Computed values

BaSrTi2O6 (R3m) | HSE06 (remark: doubtful: two programs disagree under PBEsol) | VRH shear modulus G 57.01 GPa | E_Hill 148.5 GPa | polycrystalline Poisson's ratio ν (Hill average) 0.302 | speed of sound (longitudinal, polycrystalline) 6.000 km s⁻¹ | polycrystalline shear wave velocity 3.195 km s⁻¹ | Debye characteristic temperature from elastic data 459.3 K
BaBiAgSSe2 (Cmcm) | PET-OMAD-S+D3(BJ) (machine-learned potential) | VRH shear modulus G 26.68 GPa | E_Hill 69.05 GPa | max. Γ phonon freq. (computed cell) 245.9 1/cm | polycrystalline Poisson's ratio ν (Hill average) 0.294 | speed of sound (longitudinal, polycrystalline) 3.545 km s⁻¹ | polycrystalline shear wave velocity 1.915 km s⁻¹
K3ScTa2O9 (P-3m1) | MACE-MPA-0 (machine-learned potential) | VRH shear modulus G 69.20 GPa | E_Hill 175.2 GPa | elastic modulus C11 214.4 GPa | elastic modulus C12 77.05 GPa | elastic modulus C13 85.28 GPa | elastic modulus C33 200.5 GPa
CsCO3 (R-3c) | MACE-MPA-0 (machine-learned potential) (remark: doubtful: it relaxed to a cell whose proportions differ from the given one's by over 8%) | VRH shear modulus G 4.97 GPa | E_Hill 13.76 GPa | elastic modulus C11 27.44 GPa | elastic modulus C12 14.21 GPa | elastic modulus C13 16.09 GPa | elastic modulus C33 29.05 GPa
NaLi3Mn2Br4Cl4 (Pm) | HSE06 | VRH shear modulus G 11.63 GPa | E_Hill 29.38 GPa | largest on-site spin moment 4.629 Bohr magnetons | energy of mixing ΔE_mix (reference states: Li2MnBr2Cl2 and Na2MnBr2Cl2, both in space group Pmm2) -0.392 meV atom⁻¹ | polycrystalline Poisson's ratio ν (Hill average) 0.264 | speed of sound (longitudinal, polycrystalline) 3.402 km s⁻¹
B3 MgS | PET-OMat-S (machine-learned potential) | VRH shear modulus G 19.56 GPa | E_Hill 52.48 GPa | elastic modulus C11 70.27 GPa | elastic modulus C12 47.79 GPa | elastic modulus C44 28.33 GPa | polycrystalline Poisson's ratio ν (Hill average) 0.342
Y2Cu2O5 (C2/m) | MACE-MPA-0 (machine-learned potential) | VRH shear modulus G 52.23 GPa | E_Hill 138.4 GPa | polycrystalline Poisson's ratio ν (Hill average) 0.325 | speed of sound (longitudinal, polycrystalline) 5.982 km s⁻¹ | polycrystalline shear wave velocity 3.048 km s⁻¹ | Debye characteristic temperature from elastic data 436.6 K
VMn2Co (Fm-3m) | MACE-MPA-0 (machine-learned potential) | VRH shear modulus G 63.66 GPa | E_Hill 156.4 GPa | elastic modulus C11 158.8 GPa | elastic modulus C12 64.62 GPa | elastic modulus C44 77.90 GPa | polycrystalline Poisson's ratio ν (Hill average) 0.229
CsRbAg6S4 (C2/m) | MACE-MPA-0 (machine-learned potential) | VRH shear modulus G 5.25 GPa | E_Hill 13.98 GPa | max. Γ phonon freq. (computed cell) 354.0 1/cm | polycrystalline Poisson's ratio ν (Hill average) 0.330 | speed of sound (longitudinal, polycrystalline) 2.183 km s⁻¹ | polycrystalline shear wave velocity 1.099 km s⁻¹
VMn2Zn (P4/mmm) | SevenNet-l3i5 (machine-learned potential) (remark: doubtful: it relaxed to a cell whose proportions differ from the given one's by over 8%) | VRH shear modulus G 45.89 GPa | E_Hill 123.3 GPa | elastic modulus C11 207.8 GPa | elastic modulus C12 130.8 GPa | elastic modulus C13 114.3 GPa | elastic modulus C33 123.2 GPa
Co2PtNi9 (P-3m1) | MACE-MPA-0 (machine-learned potential) | VRH shear modulus G 100.5 GPa | E_Hill 261.5 GPa | max. Γ phonon freq. (computed cell) 276.3 1/cm | energy of mixing ΔE_mix (reference states: PtNi3 and CoNi3, both in space group Pm-3m) 6.253 meV atom⁻¹ | polycrystalline Poisson's ratio ν (Hill average) 0.302 | speed of sound (longitudinal, polycrystalline) 5.890 km s⁻¹
Ta2O5 (C2/m) | r2SCAN (remark: doubtful: it relaxed to a cell whose proportions differ from the given one's by over 8%) | VRH shear modulus G 26.07 GPa | E_Hill 69.42 GPa | polycrystalline Poisson's ratio ν (Hill average) 0.331 | speed of sound (longitudinal, polycrystalline) 4.152 km s⁻¹ | polycrystalline shear wave velocity 2.086 km s⁻¹ | Debye characteristic temperature from elastic data 268.3 K [measured: Ta2O5 (amorphous): Young's modulus 140 GPa (film); Ta2O5 (phase not stated): shear modulus 58 GPa (effective C44 of textured sputtered film, surface acoustic waves), Poisson's ratio 0.23 (deposited film), longitudinal speed of sound 4.8 km/s (textured polycrystalline sputtered film), transverse speed of sound 2.6 km/s (textured sputtered film, surface acoustic waves)]